## rhombohedral yttrium oxyfluoride, As-for-Y substitution (As_Y), Δμ_i = 0 for all elements, relative to the elemental phases
HSE06 hybrid DFT results
remark: a hybrid suits this metal reservoir poorly; not checked against measurements
midgap formation energy: 7.63 eV
equilibrium charge state for a mid-gap Fermi level: 0.00 e
formation energy at the VBM for charge state +2: 2.32 eV
formation energy at the VBM for charge state 0: 7.63 eV
formation energy at the VBM for charge state -2: 17.36 eV

## the gas-phase dissociative ionization e⁻ + Se(NH2) → Se + NH2⁺ + 2 e⁻
ωB97M-V//ωB97X-D3(BJ) results
remark: not checked against measurements
thermochemical threshold E_th(0 K): 13.86 eV

## gas-phase dissociative ionization e⁻ + SiBr(NMe2)3 → Si(NMe2)3 + Br⁺ + 2 e⁻
B2GP-PLYP-D3(BJ)//ωB97X-D3(BJ) results
remark: not checked against measurements
thermochemical threshold E_th(0 K): 16.03 eV

## Σ7 (321)[-111] symmetric tilt grain boundary in fluorite CoSi2
DFT (PBEsol) results
remark: not checked against measurements; may include another fault beside the boundary; a lower structure may exist
work of separation per unit area: 2.72 J m-2